Compound  Space group  Functional  Remark  Relative energy vs. the P$\bar{4}$21m polymorph [meV atom⁻¹]
VNbO$_4$  #15  LAK  doubtful: it includes the strain energy of another functional's geometry  81.85